Simulation summary

zircon-type BiO4V by G0W0 with spin-orbit coupling -> computed band gap 3.95 eV
tetragonal Fe2B (I4/mcm), (101) surface by r2SCAN -> adsorption energy of F by r2SCAN -0.865 eV
AgCu2PS4 (Pmn2_1, #31) by DD-r²SCANH with spin-orbit coupling -> excess of the least direct gap over the band gap by DD-r2SCANH 0.15 eV
Al4PtSi2Tb2 (I4/mmm, #139) by r2SCAN (remark: 4f moments left out) -> magnetic moment 0.00 μB per atom
Ba2CoO6Te (C2/m, #12) by r²SCAN+U -> magnetic moment 0.00 μB per atom
HgNi2Y6 (Immm, #71) by r2SCAN -> magnetic moment 0.00 μB per atom
Zr4ZnGa3 (Pmm2), (001) surface by the study of adsorption in HSE06+D4 (starting from r²SCAN's structures) (remark: on one of two sides that nearly tie) -> adsorption energy of H by HSE06+D4 -0.79 eV, adsorption energy of H less that of N by HSE06+D4 1.30 eV
In8Ru(PF6)7F6 (P-1) by r2SCAN (remark: the magnetic order is undecided) -> largest atomic moment 1.54 μB, magnetisation 0.04 T, lead of parallel spins over the best other order 0.0 meV per magnetic atom